Calculated properties

Ru2Rh3 (C2/m, no. 12)
functional: r2SCAN
unscreened plasma energy of the conduction electrons: 7.71 eV
smallest principal Drude plasma energy ħω_p: 7.48 eV
lowest plasmon frequency: 9.54 eV
plasmonic quality factor −ε_1/ε_2 at 633 nm: 0.84
solar absorptivity of the opaque material: 18 %
VLT (10 nm film): 7 %

LaPd4Ga8 (I4/mmm, no. 139)
functional: r2SCAN
unscreened plasma energy of the conduction electrons: 4.59 eV
smallest principal Drude plasma energy ħω_p: 3.81 eV
lowest plasmon frequency: 14.19 eV
plasmonic quality factor −ε_1/ε_2 at 633 nm: 0.17
solar absorptivity of the opaque material: 37 %
VLT (10 nm film): 19 %

CaZn4Ge2 (P2/m, no. 10)
functional: r2SCAN
unscreened plasma energy of the conduction electrons: 5.65 eV
smallest principal Drude plasma energy ħω_p: 5.49 eV
lowest plasmon frequency: 13.74 eV
solar absorptivity of the opaque material: 40 %
VLT (10 nm film): 15 %
spectral extent of optical hyperbolicity: 0.00 eV

La2Au2Sb (P4/mbm, no. 127)
functional: r²SCAN+rVV10
unscreened plasma energy of the conduction electrons: 3.49 eV
smallest principal Drude plasma energy ħω_p: 3.41 eV
lowest plasmon frequency: 12.65 eV
plasmonic quality factor −ε_1/ε_2 at 633 nm: 0.26
solar absorptivity of the opaque material: 44 %
VLT (10 nm film): 30 %

LaAu5Ga2 (Immm)
functional: r2SCAN
unscreened plasma energy of the conduction electrons: 4.68 eV
smallest principal Drude plasma energy ħω_p: 4.24 eV
lowest plasmon frequency: 10.94 eV
plasmonic quality factor −ε_1/ε_2 at 633 nm: 0.72
solar absorptivity of the opaque material: 34 %
VLT (10 nm film): 29 %

LiYbNb2O6F (I-4m2, no. 119)
functional: r2SCAN
unscreened plasma energy of the conduction electrons: 1.70 eV
smallest principal Drude plasma energy ħω_p: 0.01 eV
lowest plasmon frequency: 1.05 eV
threshold photon energy ħω_ib for interband absorption: 0.85 eV
spectral width of the transmission window above the plasmon: 3.28 eV
solar absorptivity of the opaque material: 86 %

Ni5AlAs2 (Immm)
functional: r2SCAN
unscreened plasma energy of the conduction electrons: 4.25 eV
smallest principal Drude plasma energy ħω_p: 3.21 eV
lowest plasmon frequency: 19.47 eV
plasmonic quality factor −ε_1/ε_2 at 633 nm: 0.49
solar absorptivity of the opaque material: 39 %
VLT (10 nm film): 33 %

Sr2Pt9Al16 (Immm, no. 71)
functional: r2SCAN
unscreened plasma energy of the conduction electrons: 4.24 eV
smallest principal Drude plasma energy ħω_p: 2.35 eV
lowest plasmon frequency: 16.80 eV
plasmonic quality factor −ε_1/ε_2 at 633 nm: 0.54
solar absorptivity of the opaque material: 39 %
VLT (10 nm film): 39 %

Y3Mg3Ir2Ga (P-62m, no. 189)
functional: r2SCAN
unscreened plasma energy of the conduction electrons: 3.42 eV
smallest principal Drude plasma energy ħω_p: 2.71 eV
lowest plasmon frequency: 13.42 eV
plasmonic quality factor −ε_1/ε_2 at 633 nm: 0.20
solar absorptivity of the opaque material: 39 %
VLT (10 nm film): 21 %

SrMg2Sn (P4/nmm)
functional: r2SCAN
unscreened plasma energy of the conduction electrons: 3.16 eV
smallest principal Drude plasma energy ħω_p: 0.82 eV
lowest plasmon frequency: 11.19 eV
solar absorptivity of the opaque material: 48 %
VLT (10 nm film): 17 %
spectral extent of optical hyperbolicity: 0.29 eV

Sc3PtGe3 (C2/m, no. 12)
functional: r2SCAN
unscreened plasma energy of the conduction electrons: 2.64 eV
smallest principal Drude plasma energy ħω_p: 2.34 eV
lowest plasmon frequency: 16.06 eV
solar absorptivity of the opaque material: 49 %
VLT (10 nm film): 29 %
spectral extent of optical hyperbolicity: 0.00 eV

Nb2IrPd2 (Immm, no. 71)
functional: r2SCAN
unscreened plasma energy of the conduction electrons: 5.69 eV
smallest principal Drude plasma energy ħω_p: 3.22 eV
lowest plasmon frequency: 12.20 eV
solar absorptivity of the opaque material: 38 %
VLT (10 nm film): 17 %
spectral extent of optical hyperbolicity: 0.00 eV

Sc2IrPdIn4 (Amm2)
functional: r2SCAN
unscreened plasma energy of the conduction electrons: 3.81 eV
smallest principal Drude plasma energy ħω_p: 3.33 eV
lowest plasmon frequency: 12.66 eV
plasmonic quality factor −ε_1/ε_2 at 633 nm: 0.09
solar absorptivity of the opaque material: 43 %
VLT (10 nm film): 26 %

BaCa2Ag6 (P6/mmm)
functional: r2SCAN
unscreened plasma energy of the conduction electrons: 4.63 eV
smallest principal Drude plasma energy ħω_p: 4.02 eV
lowest plasmon frequency: 8.29 eV
plasmonic quality factor −ε_1/ε_2 at 633 nm: 0.94
solar absorptivity of the opaque material: 34 %
VLT (10 nm film): 42 %

SrPdPtIn5 (Imm2)
functional: r2SCAN
unscreened plasma energy of the conduction electrons: 4.67 eV
smallest principal Drude plasma energy ħω_p: 4.20 eV
lowest plasmon frequency: 11.75 eV
plasmonic quality factor −ε_1/ε_2 at 633 nm: 0.58
solar absorptivity of the opaque material: 34 %
VLT (10 nm film): 24 %

TmCuAs2 (P4/nmm)
functional: r2SCAN
unscreened plasma energy of the conduction electrons: 5.41 eV
smallest principal Drude plasma energy ħω_p: 1.30 eV
lowest plasmon frequency: 17.46 eV
solar absorptivity of the opaque material: 45 %
VLT (10 nm film): 37 %
spectral extent of optical hyperbolicity: 0.95 eV

Ca2La2PdPt2 (C2/m)
functional: r2SCAN
unscreened plasma energy of the conduction electrons: 2.93 eV
smallest principal Drude plasma energy ħω_p: 2.55 eV
lowest plasmon frequency: 10.36 eV
plasmonic quality factor −ε_1/ε_2 at 633 nm: 0.11
solar absorptivity of the opaque material: 47 %
VLT (10 nm film): 43 %

Yb2PdGe6 (Amm2, no. 38)
functional: r2SCAN
unscreened plasma energy of the conduction electrons: 3.76 eV
smallest principal Drude plasma energy ħω_p: 1.96 eV
lowest plasmon frequency: 15.41 eV
plasmonic quality factor −ε_1/ε_2 at 633 nm: 0.32
solar absorptivity of the opaque material: 36 %
VLT (10 nm film): 28 %

FeGaAl (Pmmm, no. 47)
functional: r2SCAN
unscreened plasma energy of the conduction electrons: 1.87 eV
smallest principal Drude plasma energy ħω_p: 1.30 eV
lowest plasmon frequency: 15.72 eV
solar absorptivity of the opaque material: 50 %
VLT (10 nm film): 31 %
spectral extent of optical hyperbolicity: 0.00 eV

Co4Be3B (P4/mmm)
functional: r2SCAN
unscreened plasma energy of the conduction electrons: 5.88 eV
smallest principal Drude plasma energy ħω_p: 3.93 eV
lowest plasmon frequency: 17.55 eV
solar absorptivity of the opaque material: 38 %
VLT (10 nm film): 26 %
spectral extent of optical hyperbolicity: 0.00 eV

TaFeRhZn (F-43m, no. 216)
functional: r2SCAN
unscreened plasma energy of the conduction electrons: 2.27 eV
lowest plasmon frequency: 16.25 eV
solar absorptivity of the opaque material: 46 %
VLT (10 nm film): 22 %
absorptive part ε_2 of the interband dielectric function averaged from 800 to 2500 nm: 35

La2RhCu (Amm2, no. 38)
functional: r2SCAN
unscreened plasma energy of the conduction electrons: 4.19 eV
smallest principal Drude plasma energy ħω_p: 3.64 eV
lowest plasmon frequency: 10.40 eV
plasmonic quality factor −ε_1/ε_2 at 633 nm: 0.16
solar absorptivity of the opaque material: 42 %
VLT (10 nm film): 26 %

Zr2Rh5Ge (Pbam)
functional: r2SCAN
unscreened plasma energy of the conduction electrons: 2.72 eV
smallest principal Drude plasma energy ħω_p: 2.19 eV
lowest plasmon frequency: 13.88 eV
solar absorptivity of the opaque material: 46 %
VLT (10 nm film): 15 %
spectral extent of optical hyperbolicity: 0.00 eV

WMo4Si3 (I4/mcm, no. 140)
functional: r2SCAN
unscreened plasma energy of the conduction electrons: 3.41 eV
smallest principal Drude plasma energy ħω_p: 3.17 eV
lowest plasmon frequency: 22.32 eV
solar absorptivity of the opaque material: 39 %
VLT (10 nm film): 21 %
spectral extent of optical hyperbolicity: 0.00 eV

Mn2FeAl (P4mm)
functional: r2SCAN
unscreened plasma energy of the conduction electrons: 3.55 eV
smallest principal Drude plasma energy ħω_p: 3.13 eV
lowest plasmon frequency: 16.85 eV
plasmonic quality factor −ε_1/ε_2 at 633 nm: 0.06
solar absorptivity of the opaque material: 43 %
VLT (10 nm film): 24 %

YSc2Ag3 (P4/mmm)
functional: r2SCAN
unscreened plasma energy of the conduction electrons: 4.73 eV
smallest principal Drude plasma energy ħω_p: 4.00 eV
lowest plasmon frequency: 11.15 eV
plasmonic quality factor −ε_1/ε_2 at 633 nm: 0.41
solar absorptivity of the opaque material: 40 %
VLT (10 nm film): 50 %

Zn5In (P4/mmm, no. 123)
functional: r2SCAN
unscreened plasma energy of the conduction electrons: 10.48 eV
smallest principal Drude plasma energy ħω_p: 9.77 eV
lowest plasmon frequency: 11.87 eV
plasmonic quality factor −ε_1/ε_2 at 633 nm: 1.4
solar absorptivity of the opaque material: 10 %
VLT (10 nm film): 13 %

Ti6GeC3 (P21/m, no. 11)
functional: r2SCAN
unscreened plasma energy of the conduction electrons: 2.15 eV
smallest principal Drude plasma energy ħω_p: 1.51 eV
lowest plasmon frequency: 20.00 eV
solar absorptivity of the opaque material: 48 %
VLT (10 nm film): 29 %
spectral extent of optical hyperbolicity: 0.00 eV

LaY2Al (P4/mmm, no. 123)
functional: r2SCAN
unscreened plasma energy of the conduction electrons: 3.23 eV
smallest principal Drude plasma energy ħω_p: 1.96 eV
lowest plasmon frequency: 12.29 eV
plasmonic quality factor −ε_1/ε_2 at 633 nm: 0.06
solar absorptivity of the opaque material: 41 %
VLT (10 nm film): 21 %

Nb2MoCr (Imma, no. 74)
functional: r2SCAN
unscreened plasma energy of the conduction electrons: 6.04 eV
smallest principal Drude plasma energy ħω_p: 4.59 eV
lowest plasmon frequency: 11.16 eV
solar absorptivity of the opaque material: 35 %
VLT (10 nm film): 14 %
spectral extent of optical hyperbolicity: 0.00 eV

La2Rh9B6 (P6/mmm)
functional: r2SCAN
unscreened plasma energy of the conduction electrons: 3.20 eV
smallest principal Drude plasma energy ħω_p: 3.06 eV
lowest plasmon frequency: 15.33 eV
solar absorptivity of the opaque material: 51 %
VLT (10 nm film): 31 %
spectral extent of optical hyperbolicity: 0.00 eV

Zr2RhPt (Amm2, no. 38)
functional: r2SCAN
unscreened plasma energy of the conduction electrons: 4.27 eV
smallest principal Drude plasma energy ħω_p: 3.76 eV
lowest plasmon frequency: 12.55 eV
solar absorptivity of the opaque material: 42 %
VLT (10 nm film): 22 %
spectral extent of optical hyperbolicity: 0.00 eV